Computed values

At the r2SCAN+rVV10 level, non-polar orthorhombic (Pbcn) HfO2 with Sc on 6.25% of the cation sites and compensating vacancies on 1.56% of the O sites (clamped to the polar phase's (111) plane at +3% biaxial strain, in its own lowest orientation, one quasi-random Hf30Sc2O63 cell) shows an effective coordination number (ECN) of Sc of 5.3, an average bond distance of Sc to its bonded neighbors of 2.082 Å, an effective coordination number (ECN) of Hf of 5.8, an average bond distance of Hf to its bonded neighbors of 2.086 Å, an effective coordination number (ECN) of O of 2.9 and an average bond distance of O to its bonded neighbors of 2.087 Å.